{"formula": "ZrVCu2Ge4", "sg": "P4mm", "case": "Al_Ge (next to 4 Cu and 4 V), 1 of 16 replaced", "xc": "PET-OMat-S (machine-learned potential)", "substitutional energy [eV]": -0.31}
{"formula": "Ag3CuAl3", "sg": "I4mm", "case": "(110) surface, 10.5 Å thick film", "xc": "HSE06", "remark": "doubtful: the k-mesh, or the interpolation on it, may be too coarse", "work function [eV]": 4.42}
{"formula": "K4InBr4Cl", "sg": "I4/m", "xc": "PBEsol", "mh* (harmonic average over directions) [mₑ]": 1.075, "excess enthalpy over a mechanical mixture of I4/m K4InBr5 and I4/m K4InCl5 [meV atom⁻¹]": 4.484}
{"formula": "BeZn4Se3Te2", "sg": "Imm2", "xc": "HSE06", "ΔHf [eV/atom]": -0.73}
{"formula": "In3BiTe4", "sg": "Pmmn", "case": "Zn_In (site 2 of 2), 1 of 12 replaced", "xc": "PBEsol", "lattice parameter along the a axis [Å]": 6.220, "lattice parameter b [Å]": 12.45, "lattice constant c [Å]": 6.220, "average nearest-neighbor distance at the 6-coordinate dopant site [Å]": 2.954, "volume change per atom [%]": -1.305}
{"formula": "Na2CdSnTe4", "sg": "I-4", "case": "Pb substituting for Sn, 1 in 4", "xc": "r2SCAN", "lattice parameter along the a axis [Å]": 7.255, "lattice constant c [Å]": 11.73, "average nearest-neighbor distance at the 4-coordinate dopant site [Å]": 2.860, "volume change per atom [%]": 0.678}
{"formula": "NbMoGe4", "sg": "C2/m", "case": "(100) surface, 12.5 Å thick film", "xc": "HSE03", "remark": "doubtful: it includes the strain energy of another functional's geometry", "surface energy [J m⁻²]": 1.49}
{"formula": "FeIr5", "sg": "Cm", "case": "(010) surface, 6.8 Å thick film", "xc": "PBEsol", "surface energy [J m⁻²]": 3.27}
{"formula": "Ca3Mg2Al7", "sg": "C2/m", "xc": "r2SCAN", "density of states N(E) averaged over approximately EF ± 0.4 eV [states/eV per atom]": 0.386}
{"formula": "PtCu3", "sg": "Pm-3m", "case": "Fe substituting for Cu, 1 in 24", "xc": "HSE06", "substitutional energy [eV]": -0.35}
{"formula": "Fe6Ga", "sg": "R-3m", "case": "(0001) surface, 17.1 Å thick film", "xc": "HSE06", "computed band-gap energy [eV]": 0.00}
{"formula": "SrYBS4", "sg": "P2_1/m", "case": "V_B[0], supercell of 28 atoms", "xc": "r2SCAN", "total spin moment per cell [μ_B]": 0.926, "maximum atom-resolved spin moment [μ_B]": 0.215}
{"formula": "Ba2RuO2Se2", "sg": "C2/m", "case": "(010) surface, 10.0 Å thick film", "xc": "PBEsol", "magnetization M [μ_B/atom]": 0.27}
{"formula": "elemental sulfur (S)", "sg": "P3_2", "case": "Mg_S (site 1 of 2), 1 of 27 replaced", "xc": "r2SCAN+D3(BJ)", "substitutional energy [eV]": -1.28}
{"formula": "Co5NiS8", "sg": "F-43m", "xc": "PBEsol+DMFT", "maximum dynamically screened moment of a d shell in the paramagnetic state [μ_B]": 0.459, "largest instantaneous d-electron local moment [μ_B]": 1.558}
{"formula": "NbMo", "sg": "Fd-3m", "case": "(110) surface, 9.0 Å thick film", "xc": "optPBE-vdW", "remark": "doubtful: it includes the strain energy of another functional's geometry", "surface energy [J m⁻²]": 2.56}